Simulation summary

r2SCAN predicts that CrB-type VB (-1.5% strain applied along the [010] axis) has an electronic DOS in a window of about ±0.2 eV centered on the Fermi energy of 0.281 states/eV per atom, a mean Fermi speed of 4.058 10⁵ m/s, a ΔE vs. the undeformed cell of 4.315 meV/atom and a σ (uniaxial, tension positive) of -10.24 GPa.
rev-vdW-DF2 predicts that WSnPtS6 (P3m1) (on the lattice of VSnPtS6) has an electronic DOS in a window of about ±0.2 eV centered on the Fermi energy of 0.194 states/eV per atom.
SCAN+rVV10 predicts that Ir3MoTi2Hf2 (No. 119) (remark: doubtful: the average over energy may be far from the value at the Fermi level itself, and can even change the other way) has an electronic DOS in a window of about ±0.2 eV centered on the Fermi energy of 0.431 states/eV per atom.
PBEsol gives Fe6Co (No. 166) (at the lattice parameters of CoCu6) an electronic DOS in a window of about ±0.2 eV centered on the Fermi energy of 1.625 states/eV per atom, a spin polarization P close to the Fermi level of -6.61 % and a largest local spin magnetic moment μ_spin of 2.369 Bohr magnetons.
WC gives NiPdFe (No. 12) an electronic DOS in a window of about ±0.2 eV centered on the Fermi energy of 0.745 states/eV per atom, a spin polarization P close to the Fermi level of -60.26 % and a largest local spin magnetic moment μ_spin of 2.911 Bohr magnetons.
WC gives WC-type MoC an electronic DOS in a window of about ±0.2 eV centered on the Fermi energy of 0.213 states/eV per atom and a mean Fermi speed of 5.674 10⁵ m/s.
r2SCAN gives Pt2Si3 (No. 194) (external pressure of 12 GPa) an electronic DOS in a window of about ±0.2 eV centered on the Fermi energy of 0.228 states/eV per atom.
r2SCAN gives MnNbGaC (P-6m2) an electronic DOS in a window of about ±0.2 eV centered on the Fermi energy of 0.235 states/eV per atom, a spin polarization P close to the Fermi level of -33.06 %, a Hill-averaged shear modulus G_H of 103.2 GPa, an E_VRH of 250.7 GPa, an elastic constant C11 of 274.2 GPa and an elastic constant C12 of 69.69 GPa.
r2SCAN gives AlCuAgPt (No. 47) (sheared by +2.25% between the [010] and [100] axes) an electronic DOS in a window of about ±0.2 eV centered on the Fermi energy of 0.350 states/eV per atom, a mean Fermi speed of 7.543 10⁵ m/s, a ΔE vs. the undeformed cell of 2.260 meV/atom and a shear stress of 2.196 GPa.
PBEsol gives Cu2InCd3Mg2 (No. 21) (at the lattice parameters of Mg2Cd3AgCu2) (remark: doubtful) an electronic DOS in a window of about ±0.2 eV centered on the Fermi energy of 0.371 states/eV per atom.
r2SCAN gives NbRu2Al (Fm-3m) an electronic DOS in a window of about ±0.2 eV centered on the Fermi energy of 0.045 states/eV per atom.
vdW-DF-C09 gives GaIn2Te2S (No. 99) an electronic DOS in a window of about ±0.2 eV centered on the Fermi energy of 0.397 states/eV per atom.
PBEsol predicts that Sc3AsSeS (No. 44) (ε_biax = -1.5% in the (001) plane, all other strains zero) has an electronic DOS in a window of about ±0.2 eV centered on the Fermi energy of 0.425 states/eV per atom, a ΔE vs. the undeformed cell of 6.220 meV/atom and an average in-plane normal stress (+ tensile, − compressive) of -3.711 GPa.
PBEsol predicts that GaCr6Ge (No. 200) (ε_biax = +2.4% in the (001) plane, all other strains zero) has an electronic DOS in a window of about ±0.2 eV centered on the Fermi energy of 0.803 states/eV per atom, a ΔE vs. the undeformed cell of 21.84 meV/atom and an average in-plane normal stress (+ tensile, − compressive) of 12.56 GPa.
PBEsol predicts that Ru3ZnSi2 (P4/mmm) has an electronic DOS in a window of about ±0.2 eV centered on the Fermi energy of 0.631 states/eV per atom.
optB86b-vdW+SOC gives AgAuHf (No. 107) an electronic DOS in a window of about ±0.2 eV centered on the Fermi energy of 0.530 states/eV per atom.